{"formula": "Fm-3m Au(100) on R-3m SrCN2(01-12), fit 2", "xc": "r2SCAN+rVV10", "shortest distance across [Å]": 2.35, "interface dipole [eV]": 1.42}
{"formula": "Al5C3N(0001) (P63/mmc)/CuInSe2(101) (I-42d) interface", "xc": "r2SCAN+rVV10 with HSE06 band edges", "valence offset (film less substrate) [eV]": 0.0204, "conduction offset (film less substrate) [eV]": 1.58}
{"formula": "Ag2SeO4(001) (Fddd)/InGaO3(0001) (P63/mmc) interface", "xc": "r2SCAN+rVV10 with HSE06 band edges", "valence offset (film less substrate) [eV]": 0.0423, "conduction offset (film less substrate) [eV]": -1.22}
{"formula": "a-ZrO2 covered by AlFe", "xc": "DFT (r2SCAN)", "remark": "a learned potential made the glass", "work function of the parted electrode [eV]": 4.09, "unrelaxed work of separation [J/m²]": 2.29}
{"formula": "film of SnO2(101) (P42/mnm) on CuAlO2(11-20) (P63/mmc)", "xc": "r2SCAN+rVV10", "work of separation [J/m²]": 2.09, "shortest distance across [Å]": 1.83, "interface dipole [eV]": 1.22}
{"formula": "a-ZrO2 covered by MoV", "xc": "DFT (r2SCAN)", "remark": "a learned potential made the glass", "work function of the parted electrode [eV]": 4.03, "unrelaxed work of separation [J/m²]": 3.24}
{"formula": "film of Co2MnGe(100) (Fm-3m) on LaCuOSe(102) (P4/nmm)", "xc": "r2SCAN+rVV10", "shortest distance across [Å]": 1.91, "interface dipole [eV]": 0.954}
{"formula": "MoSe2(0001) (P63/mmc)/CaMg2Sb2(10-11) (P-3m1) interface", "xc": "r2SCAN+rVV10 with HSE06 band edges", "valence offset (film less substrate) [eV]": -1.17, "conduction offset (film less substrate) [eV]": -0.947}